Computed values

Compound & Space group & System & Method & Result \\
\hline
Ni7Pt5 & P2 & - & r²SCAN & crystal density 14.91 g/cm3; signed distance to the hull of all other phases (positive above) 23 meV/atom; cohesive energy (E$_{coh}$) 5.18 eV/atom; N(E$_F$) 0.78 per eV per atom \\
monoclinic Cu$_{24}$AsP$_7$Se$_{16}$S$_{16}$ & Cm, no. 8 & - & r2SCANh & E$_f$ -0.31 eV/atom \\
Mn4Co5Ga & P4/mmm & (102) surface & r²SCAN & specific surface energy 2.18 J/m² \\
rhombohedral Sr$_3$Al$_2$O$_6$ & R-3, no. 148 & - & r²SCAN & shear modulus 52 GPa; E 134 GPa \\
tetragonal Ga$_2$SiTe & I-42d, no. 122 & - & an optimally tuned hybrid with spin-orbit coupling & calculated E$_g$ 1.27 eV \\
Mg14FeSnSi8O32 & P-1 & - & r2SCAN+U & E$_f$ -3.00 eV/atom \\
trigonal ScTiO & P3m1, no. 156 & non-spin-polarized & r²SCAN & E$_f$ -1.98 eV/atom \\
cubic ScRu$_2$Sn & Fm-3m, no. 225 & - & r2SCAN+rVV10 & E$_f$ -0.56 eV/atom \\
triclinic Li$_2$MnW$_2$O$_8$ & P-1, no. 2 & - & r2SCAN+U & crystal density 6.68 g/cm3; signed distance to the hull of all other phases (positive above) -3 meV/atom \\
Zr5Ge2Sb2 & Cmce & - & r²SCAN & compression modulus 115 GPa \\
Y2Cu5Al5 & Pmmm & - & RPBE & E$_{ads}$(Cl) from RPBE -2.125 eV \\
rhombohedral Ti$_5$C$_4$O(0001) slab & R-3m, no. 166 & - & r²SCAN & specific surface energy 1.38 J/m² \\
orthorhombic Ra$_3$Sb$_4$ & Fdd2, no. 43 & - & HSE06 & calculated E$_g$ 0.98 eV \\
cubic V$_9$Fe$_3$Ga$_4$ & P-43m, no. 215 & - & r²SCAN & shear modulus 81 GPa; E 205 GPa \\
orthorhombic NiIn$_2$O$_4$(110) slab & Imma, no. 74 & - & r²SCAN & specific surface energy 1.32 J/m² \\
monoclinic CaTe$_2$O$_5$ & P2$_1$/c, no. 14 & - & r²SCAN & ε$_∞$ (r2SCAN) 3.55 \\
orthorhombic Mg$_5$Al$_2$ & Ibam, no. 72 & - & r²SCAN & E$_f$ 0.02 eV/atom \\
ZnInAsSe & R3m & - & DD-RSH-CAM with spin-orbit coupling & calculated DD-RSH-CAM minimum direct gap minus fundamental gap 0.00 eV \\
rhombohedral Ti$_5$Al$_2$CN$_2$ & R-3m, no. 166 & - & r²SCAN & volume 12.6 Å³/atom \\
Hf3TiV8 & Cm & - & r²SCAN & volume 16.3 Å³/atom \\
rhombohedral Bi$_3$Sb & R3m, no. 160 & neutral vacant bismuth site (Va$_{Bi}$), Bi-rich limit & r2SCAN+rVV10 & E$_{form}$ 1.62 eV \\
tetragonal Sc$_2$GeS & I4$_1$/amd, no. 141 & - & r²SCAN & volume 19.4 Å³/atom \\
rhombohedral Pd$_3$Se$_2$ & R32, no. 155 & - & r²SCAN & E$_f$ -0.31 eV/atom \\
monoclinic AgAsSe$_3$F$_6$(131) slab & C2/m, no. 12 & - & r2SCAN+rVV10 & specific surface energy 0.29 J/m² \\